crystal & space group & case & functional & remark & conduction-band effective mass [m0] \\
\hline
ZrS2Br2 & P-1 & sheet, 4 layers & r2SCAN+D3(BJ) & - & 3.33 \\
Al2B4SbPAs4 & Cm & - & SCAN+rVV10 & doubtful & 0.34 \\
Li$_2$La$_4$AgAuO$_4$Se$_4$ & I-42m & - & r²SCAN & - & 0.32 \\
CdHgZn$_2$Te$_4$ & Cm & - & PBEsol+D3(BJ) & - & 0.05 \\
ordered WSe$_{0.5}$Te$_{1.5}$ & Cm & - & rVV10 & - & 0.50 \\
SrGeF$_6$ & Fm-3m & - & r2SCAN+rVV10 & - & 0.63 \\
Mg$_2$Ga$_2$S$_2$Se$_3$ & P-3m1 & freestanding sheet, 2 monolayers & r2SCAN+D3(BJ) & - & 0.15 \\
Mg$_2$Ga$_4$SnGeN$_8$ & Amm2 & - & PBEsol+D3 & - & 0.15 \\
HfSeH$_2$ & R-3m & freestanding sheet, 2 monolayers & r2SCAN+rVV10 & - & 0.69 \\
PtTeCl2 & P-1 & - & r²SCAN & - & 0.58 \\
MgAg$_2$SiTe$_3$S & Cm & - & mTASK & - & 0.28 \\
LiAgGa$_2$S$_4$ & I-4 & - & optB88-vdW & - & 0.23 \\